{"formula": "monoclinic ordered Sn0.5Ge0.5Se0.5Te0.5", "sg": "P21/m", "case": "sheet, 1 ML", "xc": "HSE06@PBE", "remark": "doubtful", "CBM depth below vacuum [eV]": 3.20}
{"formula": "Ga2Te2ClI", "sg": "P2/m", "case": "sheet, 4 layers", "xc": "DFT-LDA", "CBM depth below vacuum [eV]": 4.43}
{"formula": "chalcopyrite ZnSiAs2", "case": "(110) face, 5.9 Å thick layer", "xc": "DFT (PBE)", "CBM depth below vacuum [eV]": 5.04}
{"formula": "trigonal ordered Mg0.25Zn0.75S0.5Se0.5", "sg": "P3m1", "case": "(11-20) face, 4.0 Å thick layer", "xc": "PBEsol+D3(BJ)", "CBM depth below vacuum [eV]": 3.06}
{"formula": "CaO", "case": "(001) film, ~14 Å thick", "xc": "DFT (PBEsol)", "CBM depth below vacuum [eV]": 1.05}
{"formula": "monoclinic ordered GeS0.5Te0.5", "sg": "Cm", "case": "(010) face, 10.0 Å thick layer", "xc": "TPSS", "CBM depth below vacuum [eV]": 4.08}
{"formula": "O1-NiO2", "sg": "P-3m1", "case": "sheet, 4 layers", "xc": "DFT-LDA", "CBM depth below vacuum [eV]": 7.62}
{"formula": "rhombohedral AgCu3O2", "sg": "R-3m", "case": "(0001) face, 9.4 Å thick layer", "xc": "DFT-LDA", "CBM depth below vacuum [eV]": 5.04}
{"formula": "MoW2S6", "case": "neutral S-on-Mo antisite in a sheet, 36-atom cell", "xc": "DFT (PBEsol)", "CBM depth below vacuum [eV]": 4.85}
{"formula": "schiavinatoite (BNbO4)", "case": "(110) face, 4.4 Å thick layer", "xc": "DFT (PBE)", "CBM depth below vacuum [eV]": 5.36}
{"formula": "rhombohedral ordered ZnSe0.2Te0.8", "sg": "R3m", "case": "(11-20) face, 8.5 Å thick layer", "xc": "DFT (PBEsol)", "CBM depth below vacuum [eV]": 3.51}
{"formula": "NaCl", "case": "(110) film, about 8 Å thick, with K for the outermost Na", "xc": "DFT (PBE)", "CBM depth below vacuum [eV]": 1.23}